First-principles data

Formula & Space group & Case & measured & Method & Calculated electronic band gap [eV] \\
\hline
UPt3 & P63/mmc & - & band gap = 0 eV (a metal, no gap) & HSE06 & 0.0 \\
Cu-Sn compound CuSn4 & P4/nbm & (100) surface, slab thickness = 9.4 Å & - & r2SCAN & 0.0 \\
Mn-Ni-Cd compound MnNi6Cd & P4/mmm & - & - & MGGAC & 0.0 \\
GaAl4AsSb4 & Imm2 & (100) surface, 8.6 Å film & - & HSE06 & 1.4 \\